DFT results

Q: What does RPBE-D3(0) on r2SCAN+rVV10 geometries give for one NH3 molecule on free-standing monolayer 1H-MoS2 with a vacancy of one Mo and all its six S neighbours (remark: r2SCAN+rVV10 missed its lab check on the few such cases measured; the empty opening is metastable; one such state, which may not be the lowest)?
A: The energy relative to the free gas (chemisorbed) is -1.14 eV.

Task: estimate the HSE06-D3(BJ) on r2SCAN+rVV10 geometries result for one N2 molecule on free-standing pristine graphene (remark: r2SCAN+rVV10 missed its lab check on the few such cases measured; bonds of the sheet break open; one such state, which may not be the lowest).
Answer: energy relative to the free gas (chemisorbed) 6.73 eV